DFT results

SeF4 (P212121, No. 19) was studied in PBE+D3(BJ) (remark: doubtful), where its average electron effective mass equals 3.47 m_0.

Within GGA-PBE, ordered GaP0.2As0.8 (R3m, No. 160) is found to have an average electron effective mass of 0.03 m_0.

Within GGA-PBE, LiMg6InO8 (P4/mmm, No. 123) (fixed LiMg6GaO8 cell) is found to have an average electron effective mass of 0.41 m_0.

Within r²SCAN, SrCaHf2O6 (Imm2, No. 44) is found to have an average electron effective mass of 0.66 m_0.

Within DFT-LDA, KH2PO3S (Cm, No. 8) (+1% (010) biaxial strain, out-of-plane dimension fixed) is found to have an average electron effective mass of 0.44 m_0.

Ba2ScSbO6 (P4/mmm, No. 123) was studied in GGA-PBEsol, where its average electron effective mass equals 0.36 m_0.

Within revPBE, ordered HfS1.75Se0.25 (P3m1, No. 156) is found to have an average electron effective mass of 0.52 m_0.

shcherbinaite (V2O5) (+1.5% (100) biaxial strain) was studied in GGA-PBE, where its average electron effective mass equals 3.28 m_0.

Within rVV10, SnPbBr4 (P2/m, No. 10) ([010]–[001] shear strain: +5.4%) is found to have an average electron effective mass of 0.37 m_0.

NaHZnSiO4 (P212121, No. 19) (+2.25% (100) biaxial strain) was studied in PBE+D3(BJ), where its average electron effective mass equals 0.44 m_0.

Ag3CuI4 (R-3m) was studied in GGA-PBE (remark: doubtful: the gap is so narrow that the bands may be inverted), where its average electron effective mass equals 0.27 m_0.

Sc2InGaY2N6 (C2, No. 5) was studied in DFT-LDA, where its average electron effective mass equals 0.41 m_0.

Within r²SCAN, Sr2HfTiO6 (I4/m, No. 87) (remark: doubtful) is found to have an average electron effective mass of 0.84 m_0.

Within GGA-PBE, InAl2P3 (P3m1) is found to have an average electron effective mass of 0.36 m_0.

LiCuGa2Se4 (I-4) was studied in r²SCAN, where its average electron effective mass equals 0.16 m_0.

Within GGA-PBEsol, a sheet of Hf2TeSeS2 is found to have an average electron effective mass of 0.34 m_0.